Calculated properties

Q: What does r2SCAN+rVV10 give for NO5P [P21]?
A: The crystal density is 2.39 g/cm^3, the decomposition energy (negative if stable) is 14 meV atom⁻¹ and the atomisation energy per atom is 4.40 eV/atom.

Task: estimate the r2SCAN+rVV10 result for AlCrGeSe5 [C2/m].
Answer: crystal density 4.62 g/cm^3, decomposition energy (negative if stable) 48 meV atom⁻¹ and atomisation energy per atom 3.78 eV/atom

Q: What does r²SCAN give for CaMg3Nb5 [Pmma]?
A: The crystal density is 4.96 g/cm^3, the decomposition energy (negative if stable) is 68 meV atom⁻¹, the atomisation energy per atom is 4.35 eV/atom and the density of states at the Fermi level is 0.99 per eV per atom.

Task: estimate the r2SCAN+rVV10 result for O6SnZr2 [P321].
Answer: crystal density 5.92 g/cm^3, decomposition energy (negative if stable) 84 meV atom⁻¹ and atomisation energy per atom 6.71 eV/atom